Calculated properties

crystal; symmetry; theory; result
MgTeO4; Cmmm, orthorhombic; r²SCAN; "one-dimensional rms displacement of Mg atoms at 298 K 0.072 Å; one-dimensional rms displacement of Te atoms at 298 K 0.053 Å; one-dimensional rms displacement of O atoms at 298 K 0.075 Å"
ordered Hg0.25Zn0.75Te; Pmn21, orthorhombic; r2SCAN+rVV10; "one-dimensional rms displacement of Hg atoms at 298 K 0.157 Å; one-dimensional rms displacement of Zn atoms at 298 K 0.130 Å; one-dimensional rms displacement of Te atoms at 298 K 0.114 Å"
MgFeF4; Cmmm, orthorhombic; r2SCAN+U; "one-dimensional rms displacement of Mg atoms at 298 K 0.085 Å; one-dimensional rms displacement of Fe atoms at 298 K 0.081 Å; one-dimensional rms displacement of F atoms at 298 K 0.106 Å"
YCoB2; Pnma, orthorhombic; r²SCAN; "one-dimensional rms displacement of Y atoms at 298 K 0.059 Å; one-dimensional rms displacement of Co atoms at 298 K 0.063 Å; one-dimensional rms displacement of B atoms at 298 K 0.068 Å"
ZnCo2O4; Fd-3m; r2SCAN+U; "one-dimensional rms displacement of Zn atoms at 298 K 0.065 Å; one-dimensional rms displacement of Co atoms at 298 K 0.049 Å; one-dimensional rms displacement of O atoms at 298 K 0.061 Å"
Ca2ScWO6; P21/c, monoclinic; r2SCAN+U; "one-dimensional rms displacement of Ca atoms at 298 K 0.085 Å; one-dimensional rms displacement of Sc atoms at 298 K 0.062 Å; one-dimensional rms displacement of W atoms at 298 K 0.053 Å; one-dimensional rms displacement of O atoms at 298 K 0.083 Å"
Al5C3N; P63/mmc, hexagonal; r²SCAN; "one-dimensional rms displacement of Al atoms at 298 K 0.065 Å; one-dimensional rms displacement of C atoms at 298 K 0.063 Å; one-dimensional rms displacement of N atoms at 298 K 0.059 Å"
NiGeF6; R-3, rhombohedral; r2SCAN+U; "one-dimensional rms displacement of Ni atoms at 298 K 0.077 Å; one-dimensional rms displacement of Ge atoms at 298 K 0.071 Å; one-dimensional rms displacement of F atoms at 298 K 0.100 Å"
Ba2CuZnO2Se2; P3m1, trigonal; r²SCAN; "one-dimensional rms displacement of Ba atoms at 298 K 0.107 Å; one-dimensional rms displacement of Cu atoms at 298 K 0.126 Å; one-dimensional rms displacement of Zn atoms at 298 K 0.115 Å; one-dimensional rms displacement of O atoms at 298 K 0.115 Å; one-dimensional rms displacement of Se atoms at 298 K 0.104 Å"
ordered Mg0.5Zn0.5Se; Pna21, orthorhombic; r2SCAN+rVV10; "one-dimensional rms displacement of Mg atoms at 298 K 0.121 Å; one-dimensional rms displacement of Zn atoms at 298 K 0.119 Å; one-dimensional rms displacement of Se atoms at 298 K 0.107 Å"
orthorhombic SiS2; Ibam; r2SCAN+rVV10; "one-dimensional rms displacement of Si atoms at 298 K 0.148 Å; one-dimensional rms displacement of S atoms at 298 K 0.166 Å"
Y2As4O9; P-1, triclinic; r²SCAN; "one-dimensional rms displacement of Y atoms at 298 K 0.086 Å; one-dimensional rms displacement of As atoms at 298 K 0.100 Å; one-dimensional rms displacement of O atoms at 298 K 0.120 Å"
Bi2ZnFeO6; R3; r2SCAN+U; "one-dimensional rms displacement of Bi atoms at 298 K 0.080 Å; one-dimensional rms displacement of Zn atoms at 298 K 0.088 Å; one-dimensional rms displacement of Fe atoms at 298 K 0.077 Å; one-dimensional rms displacement of O atoms at 298 K 0.093 Å"
NiGaAlO4; Imma; r2SCAN+U; "one-dimensional rms displacement of Ni atoms at 298 K 0.058 Å; one-dimensional rms displacement of Ga atoms at 298 K 0.056 Å; one-dimensional rms displacement of Al atoms at 298 K 0.059 Å; one-dimensional rms displacement of O atoms at 298 K 0.063 Å"
delafossite CuRhO2; R-3m; r²SCAN; "one-dimensional rms displacement of Cu atoms at 298 K 0.107 Å; one-dimensional rms displacement of Rh atoms at 298 K 0.059 Å; one-dimensional rms displacement of O atoms at 298 K 0.072 Å"
Cs4BiSbCl12; I41/amd, tetragonal; r2SCAN+rVV10; "one-dimensional rms displacement of Cs atoms at 298 K 0.168 Å; one-dimensional rms displacement of Bi atoms at 298 K 0.142 Å; one-dimensional rms displacement of Sb atoms at 298 K 0.141 Å; one-dimensional rms displacement of Cl atoms at 298 K 0.174 Å"
Al3O3N; Pnma, orthorhombic; r²SCAN; "one-dimensional rms displacement of Al atoms at 298 K 0.055 Å; one-dimensional rms displacement of O atoms at 298 K 0.059 Å; one-dimensional rms displacement of N atoms at 298 K 0.056 Å"
ZnBe3Se4; P-43m; r²SCAN; "one-dimensional rms displacement of Zn atoms at 298 K 0.093 Å; one-dimensional rms displacement of Be atoms at 298 K 0.095 Å; one-dimensional rms displacement of Se atoms at 298 K 0.079 Å"
MgAl3SiO6(BO3); Pnma, orthorhombic; r²SCAN; "one-dimensional rms displacement of Mg atoms at 298 K 0.069 Å; one-dimensional rms displacement of Al atoms at 298 K 0.059 Å; one-dimensional rms displacement of Si atoms at 298 K 0.056 Å; one-dimensional rms displacement of B atoms at 298 K 0.065 Å; one-dimensional rms displacement of O atoms at 298 K 0.072 Å"
CaZn2TeO6; R3; r²SCAN; "one-dimensional rms displacement of Ca atoms at 298 K 0.082 Å; one-dimensional rms displacement of Zn atoms at 298 K 0.098 Å; one-dimensional rms displacement of Te atoms at 298 K 0.062 Å; one-dimensional rms displacement of O atoms at 298 K 0.093 Å"
Cs3BiO3; P213; r2SCAN+rVV10; "one-dimensional rms displacement of Cs atoms at 298 K 0.149 Å; one-dimensional rms displacement of Bi atoms at 298 K 0.135 Å; one-dimensional rms displacement of O atoms at 298 K 0.163 Å"
L12 VIr3; -; r²SCAN; "one-dimensional rms displacement of V atoms at 298 K 0.061 Å; one-dimensional rms displacement of Ir atoms at 298 K 0.049 Å"
NaNdO2; I41/amd, tetragonal; r²SCAN; "one-dimensional rms displacement of Na atoms at 298 K 0.148 Å; one-dimensional rms displacement of Nd atoms at 298 K 0.071 Å; one-dimensional rms displacement of O atoms at 298 K 0.089 Å"
LiYSeS; R3m; r²SCAN; "one-dimensional rms displacement of Li atoms at 298 K 0.201 Å; one-dimensional rms displacement of Y atoms at 298 K 0.092 Å; one-dimensional rms displacement of Se atoms at 298 K 0.093 Å; one-dimensional rms displacement of S atoms at 298 K 0.095 Å"